Calculated properties

At the r2SCAN meta-GGA level, Hf2TiSiO8 in I-4m2 (at 6 GPa) shows a volume of 11.2 Å³ per atom.

According to DD-r2SCANH, KCuO in I4/mmm (biaxially strained by -1.5% in the (001) plane) has a calculated smallest direct gap of 4.013 eV.